| Crystal | Space group | Functional | Bulk modulus B<sub>0</sub> [GPa] |
|---|---|---|---|
| ScNbRu2 | F-43m | r²SCAN | 180 |
| BeZr4Ta2Br12 | P-1 | r²SCAN+rVV10 | 30 |